Computed values

Q: What does r2SCAN + Boltzmann transport with a constant relaxation time give for YB2C2 (space group P4/mbm) (r2SCAN structure) (remark: this method missed its lab check on Hall coefficients for a constant mean free path)?
A: The ordinary R_H at 295 K (H ∥ a, low-field limit, negative if electron-like) is -2.38 ×10⁻¹⁰ m³/C, the low-field ordinary R_H (295 K, H ∥ c) is -2.87 ×10⁻¹⁰ m³/C and the ordinary R_H at 295 K (low-field limit, directional average, negative if electron-like) is -2.54 ×10⁻¹⁰ m³/C.

Task: estimate the LAK + Boltzmann transport with a constant mean free path result for Na2AuSn3 (space group P63/mmc) (r2SCAN structure) (remark: the same calculation in r2SCAN missed its lab check; the mean Hall coefficient's sign depends on the scattering that is assumed).
Answer: ordinary R_H at 295 K (H ∥ a, low-field limit, negative if electron-like) -8.56 ×10⁻¹⁰ m³/C, low-field ordinary R_H (295 K, H ∥ c) 11.1 ×10⁻¹⁰ m³/C and ordinary R_H at 295 K (low-field limit, directional average, negative if electron-like) -2.02 ×10⁻¹⁰ m³/C